compound & symmetry & case & functional & result \\
\hline
ordered AlP0.2Sb0.8 & R3m, #160 & +1.5% biaxial strain in the (0001) plane, other dimensions held & HSE12 & calculated smallest direct gap 1.083 eV \\
Cs2AuBi & Cmcm & - & GAM & hole mass (harmonic mean over directions) 1.235 m_e \\